Simulation summary

RPA+ on r2SCAN's orbitals gives a neutral O vacancy (on the site with bonds of Ga 1.87, Zn 1.98, Zn 1.98, Ga 2.15 Å) in InGaZnO4 (ordered crystalline, charge 0) (remark: this method missed its lab check) a formation energy with the chemical potential set to half the energy of a free O2 molecule of 4.51 eV.
r2SCAN with HSE06 band edges predicts that an indium substitutional on silicon in NaSi in C2/c, No. 15 (8f (0.06, 0.2, 0.69), growth conditions giving the lowest defect formation energy) has a ΔEf(q = -1) with the Fermi energy at the VBM of 1.77 eV.
r2SCAN predicts that the (100) CsRb2SiF7 surface in P4/mbm, No. 127 (Rb-terminated, with F beneath) has a scalar surface stress ½ Tr f (positive if tensile) of 0.1 N/m.
r2SCAN predicts that the (101) MgPtSi surface in Pnma, No. 62 (Mg2Si-terminated, with Pt beneath) has a γ_surf of 1.2 J m⁻².
r2SCAN gives the (110) cubic Laves phase PuRh2 surface (PuRh-terminated, with Rh beneath and, on the other side, Rh-terminated, with PuRh beneath) an average surface formation energy of 1.84 J m⁻² and a half the trace of the mean surface stress tensor (tensile positive) of 1.7 N/m.
r2SCAN with HSE06 band edges gives an oxygen vacancy defect in Ba3Al4O9 in P-1, No. 2 (Wyckoff position 2i (0.04, 0.79, 0.37), at the chemical potential limit that most favours the defect) (remark: further charges may be stable) a ΔEf(q = +2) with the Fermi energy at the VBM of -6.18 eV, a ΔEf(q = +1) with the Fermi energy at the VBM of -2.88 eV and a ΔEf(q = 0) with the Fermi energy at the VBM of 0.75 eV.
r2SCAN with HSE06 band edges gives hydrogen at an interstitial site in grossular (Ca3Al2Si3O12) (growth conditions giving the lowest defect formation energy) a ΔEf(q = +1) with the Fermi energy at the VBM of -1.97 eV and a ΔEf(q = -1) with the Fermi energy at the VBM of 7.35 eV.
r2SCAN with HSE06 band edges gives an aluminum substitutional on silicon in Ag2MgSiSe3S in Cm, No. 8 a (0/−) acceptor level above the valence band of 0.16 eV and a (0/−) acceptor level below the conduction band of 1.74 eV.
r2SCAN+rVV10 with HSE06 band edges predicts that a sulfur vacancy defect in 2H-MoS2 has a number of unpaired electrons in the 0 charge state of 0.00 and a number of unpaired electrons in the -1 charge state of 1.
HSE06 gives the (01-120) CdAl4As4Se surface in R3m, No. 160 (CdAl4As4-terminated, with Se beneath, from the bulk band edges) a VBM depth below vacuum of 5.6 eV.
r2SCAN predicts that a neutral platinum vacancy defect in Zr3Pt4 in R-3, No. 148 (Wyckoff 3a, (x, y, z) = (0, 0, 0), Pt-rich chemical potentials) has a formation energy before relaxation of 1.80 eV and a ΔM_tot of 0.0 μB.
r2SCAN with HSE06 band edges gives a sulfur substitutional on fluorine in YInF6 in Fm-3m, No. 225 (remark: further charges may be stable) an emission FWHM at 300 K for hole capture in charge state -1 of 0.73 eV.